Computed values

| Compound | Symmetry | Functional | Result |
|---|---|---|---|
| monoclinic CaPdSn₄ | P2₁/m, monoclinic | r²SCAN | nearest neighbours (Pd–Sn) 2.69 Å; nearest neighbours (Sn–Sn) 3.10 Å; nearest neighbours (Ca–Sn) 3.28 Å |
| monoclinic Na₂Ca₃Cl₈ | C2/m, monoclinic | r2SCAN+rVV10 | mean electron mass 0.53 m_e |
| tetragonal Ca₂Pt₃ZnSi₄ | P4̄m2, tetragonal | r²SCAN | states at the Fermi level per eV per atom of its element (Ca 3d) 0.32; states at the Fermi level per eV per atom of its element (Pt 5d) 0.24; states at the Fermi level per eV per atom of its element (Zn 3d) 0.018; states at the Fermi level per eV per atom of its element (Si 3p) 0.40 |
| orthorhombic Pd₆Cu₅As | Immm, orthorhombic | r²SCAN | plasma frequency 4.59 eV; rms Fermi velocity 6.22 ×10⁵ m/s; resistivity times mean free path 15.0 ×10⁻¹⁶ Ω m²; lowest plasma frequency 4.11 eV; highest plasma frequency 5.21 eV; resistivity times mean free path along best axis 11.8 ×10⁻¹⁶ Ω m² |
| LiBiUS4 | Imma | r2SCAN+rVV10 | electrons per atom (filled shells, Bi 6s) 2.0; band centre from the valence band top (filled shells, Bi 6s) -10.46 eV; electrons per atom (filled shells, Bi 6p) 2.1; electrons per atom (filled shells, U 6d) 2.3; electrons per atom (filled shells, U 5f) 2.9; band centre from the valence band top (filled shells, U 5f) -0.95 eV |
| tetragonal Sc₂HfAg | P4/mmm, tetragonal | r²SCAN | volume 22 Å³/atom |
| orthorhombic BaSr₂Ga₂Ge₂ | Immm, orthorhombic | r²SCAN | daylight through a 10 nm film 27 %; width of hyperbolic range 0.31 eV; mean interband ε2 from 800 to 2500 nm 8.5 |
| tetragonal Ba₂CuSbO₆ | I4/mmm, tetragonal | r²SCAN | volume 14 Å³/atom |
| W3FeB4 | Pmm2 | r²SCAN | states at Fermi level with spin-orbit coupling 0.26 per eV per atom; cohesive energy with spin-orbit coupling 6.83 eV/atom |
| tetragonal YBi₂O₄At | P4/mmm, tetragonal | r²SCAN | field gradient Vzz (Y) -1.21 ×10²¹ V/m²; field gradient's asymmetry (Y) 0.00; field gradient Vzz (Bi) -20.7 ×10²¹ V/m²; field gradient's asymmetry (Bi) 0.00; quadrupole coupling size (Bi) 211 MHz; highest NQR line (Bi) 35.2 MHz |
| tetragonal Ag₁₅In₄Sb | P4/mmm, tetragonal | r²SCAN | permittivity at 633 nm (ε1) -19; permittivity at 633 nm (ε2) 8.6 |
| hexagonal CaZrCu₄Al₂ | P6̄m2, hexagonal | r²SCAN | interband ε2 (0.5 eV) 37; interband ε2 (0.75 eV) 35; interband ε2 (1 eV) 21; interband ε2 (1.25 eV) 17; interband ε2 (1.5 eV) 17; interband ε2 (2 eV) 18 |